Computed values

| compound | space group | theory | result |
|---|---|---|---|
| monoclinic Rb4RuO4 | C2/m, no. 12 | r²SCAN | minimum ruthenium–oxygen bond distance d_min 1.89 Å; minimum rubidium–oxygen bond distance d_min 2.75 Å |
| rhombohedral Li4Ho3SbSe8 | R-3m, no. 166 | r²SCAN | minimum lithium–selenium bond distance d_min 2.83 Å; minimum holmium–selenium bond distance d_min 2.84 Å; minimum antimony–selenium bond distance d_min 2.86 Å |